Simulation summary

| Compound | Symmetry | Theory | Remark | Top optical phonon [cm⁻¹] |
|---|---|---|---|---|
| rhombohedral Mo2GaC | R3m | SevenNet-l3i5 (machine-learned potential) | without LO-TO splitting | 510 |
| tetragonal Nb6WRh | I4/mmm | PBEsol | without LO-TO splitting | 245 |
| tetragonal MgZr4Zn | P4/mmm | SevenNet-l3i5 (machine-learned potential) | without LO-TO splitting | 215 |
| orthorhombic AlB2PAs2 | Imm2 | PET-OMat-S+D3(BJ) (machine-learned potential) | without LO-TO splitting | 719 |
| rhombohedral Mg4Rh2PtAu | R-3m | PBEsol | without LO-TO splitting | 317 |
| rhombohedral HfAuN | R-3m | SevenNet-l3i5 (machine-learned potential) | without LO-TO splitting | 518 |
| orthorhombic Y2GaTe | Cmcm | PET-OMat-S (machine-learned potential) | without LO-TO splitting | 172 |
| triclinic Li5CuO4 | P-1 | SevenNet-0 (machine-learned potential) | without LO-TO splitting | 565 |
| rhombohedral HfZr2MoC4 | R3m | MACE-MPA-0 (machine-learned potential) | without LO-TO splitting | 659 |
| tetragonal CaMgGe | P4/nmm | PET-OMat-S+D3(BJ) (machine-learned potential) | without LO-TO splitting | 288 |
| orthorhombic TiSi2C3 | Imm2 | PET-OMat-S+D3(BJ) (machine-learned potential) | without LO-TO splitting | 794 |
| Ba3In2Ge2 | Immm | PET-MAD-S 1.6 (machine-learned potential) | without LO-TO splitting | 180 |